{"compound": "ordered MoS0.5SeTe0.5", "space_group": "R3m", "system": "As at the Se position (site 2 of 2), 1 out of 8", "method": "r2SCAN+rVV10", "cell parameter a [angstrom]": 3.337, "cell length c [angstrom]": 38.75, "average distance from the dopant site to its 3 nearest neighbors [angstrom]": 2.498, "per-atom volume change ΔV/V0 [%]": -1.122}
{"compound": "Ag2Al2Se3Te", "space_group": "C2", "system": "Sb substituting for Te, 1 in 4", "method": "DFT-HSE06", "cell parameter a [angstrom]": 12.58, "unit-cell edge length b [angstrom]": 6.079, "cell length c [angstrom]": 6.146, "average distance from the dopant site to its 4 nearest neighbors [angstrom]": 2.686, "per-atom volume change ΔV/V0 [%]": 0.014}
{"compound": "CaLaAgSe3", "space_group": "P21/m", "method": "DFT-r2SCAN", "cell parameter a [angstrom]": 8.545, "unit-cell edge length b [angstrom]": 4.184, "cell length c [angstrom]": 9.292}
{"compound": "Y2HfIr3", "space_group": "P4/mmm", "method": "DFT-r2SCAN", "cell parameter a [angstrom]": 3.258, "cell length c [angstrom]": 10.79}
{"compound": "FeAsTe", "space_group": "P21/c", "method": "DFT-r2SCAN", "cell parameter a [angstrom]": 6.199, "unit-cell edge length b [angstrom]": 6.099, "cell length c [angstrom]": 6.224, "density [g/cm3]": 7.993, "average nearest-neighbor distance ⟨dNN⟩ [angstrom]": 2.401, "conventional unit-cell parameter β [deg]": 114.2, "experiment": "density = 7.98 g/cm³ (arsenopyrite type, 298 K, X-ray density)"}
{"compound": "Cs2PbSbH", "space_group": "P21/m", "method": "DFT-r2SCAN", "cell parameter a [angstrom]": 7.618, "unit-cell edge length b [angstrom]": 4.701, "cell length c [angstrom]": 11.45, "density [g/cm3]": 4.907, "average nearest-neighbor distance ⟨dNN⟩ [angstrom]": 2.616, "conventional unit-cell parameter β [deg]": 100.6}
{"compound": "B2 ErZn", "space_group": "Pm-3m", "method": "DFT-PBEsol", "cell parameter a [angstrom]": 3.506, "density [g/cm3]": 8.965, "average nearest-neighbor distance ⟨dNN⟩ [angstrom]": 3.036, "shortest interatomic contact [angstrom]": 3.036, "experiment": "a = 3.532 Å (CsCl type, 298 K)"}
{"compound": "low-pressure magnesium boron nitride", "system": "Nb at the Mg position (3-fold site), 1 out of 24", "method": "DFT-r2SCAN", "cell parameter a [angstrom]": 3.571, "cell length c [angstrom]": 15.74, "average distance from the dopant site to its 3 nearest neighbors [angstrom]": 2.086, "per-atom volume change ΔV/V0 [%]": 0.387}
{"compound": "RhBiS2", "space_group": "R-3m", "system": "Mn substituting for Rh, 14.3% Mn", "method": "DFT-r2SCAN", "cell parameter a [angstrom]": 3.533, "cell length c [angstrom]": 24.29, "average distance from the dopant site to its 6 nearest neighbors [angstrom]": 2.412, "per-atom volume change ΔV/V0 [%]": 0.388}
{"compound": "Ca3Sn2O7", "space_group": "Cmc21", "system": "N substituting for O (next to 2 Ca and 2 Sn), 1 in 14", "method": "DFT-HSE06", "cell parameter a [angstrom]": 19.73, "unit-cell edge length b [angstrom]": 5.587, "cell length c [angstrom]": 5.751, "average distance from the dopant site to its 4 nearest neighbors [angstrom]": 2.311, "per-atom volume change ΔV/V0 [%]": 1.105}
{"compound": "Lu3BiO3", "space_group": "C2/m", "method": "DFT-r2SCAN", "cell parameter a [angstrom]": 12.82, "unit-cell edge length b [angstrom]": 3.800, "cell length c [angstrom]": 11.51}
{"compound": "LaCuGa", "space_group": "P31m", "system": "Pt at the Cu position (next to 3 Ga and 6 La), 1 out of 18", "method": "DFT-r2SCAN", "cell parameter a [angstrom]": 7.226, "cell length c [angstrom]": 4.160, "average distance from the dopant site to its 9 nearest neighbors [angstrom]": 2.962, "per-atom volume change ΔV/V0 [%]": 0.583}